Formula & Space group & Case & Theory & Remark & Workfunction [eV] \\
\hline
Sc$_2$PBi(11-20) & #194 & 7.6-Å-thick slab & hybrid DFT (HSE06) & - & 4.10 \\
NiHfAs2 & Pnma & (001) surface, 6.5 Å film & DFT (r2SCAN) & - & 4.99 \\
Sc$_3$CoAg$_2$(010) & #65 & 13.7-Å-thick slab & hybrid DFT (HSE06) & - & 3.35 \\
Au$_3$Cu$_2$(001) & #12 & 4.5-Å-thick slab & r2SCAN+SOC & doubtful: the k-mesh, or the interpolation on it, may be too coarse & 4.71 \\